Calculated properties

According to r2SCAN+rVV10, Ti₂ON₂ in P1, triclinic has a bulk modulus B of 237 GPa. At the r2SCAN+U level, ZnMnFe₄O₈ (zinc manganese iron oxide) in F4̄3m, cubic shows a bulk modulus B of 178 GPa. According to DFT-r2SCAN, intermetallic Fe₃Pd₁₃ in Amm2, orthorhombic has a bulk modulus B of 182 GPa. According to DFT-r2SCAN, Ag₂Ga₂Se₃S in C2, monoclinic has a bulk modulus B of 52 GPa.